crystal & symmetry & theory & result \\
\hline
RaSn & Cmcm & r²SCAN & net moment 0.00 μB per atom \\
Ba$_{4}$Ca$_{2}$Si$_{6}$O$_{12}$(CN$_{2}$)$_{3}$N$_{2}$ & P$\bar{1}$ & PBE0, of the electrons alone, at long wavelengths & refractive index 1.705; birefringence 0.136 \\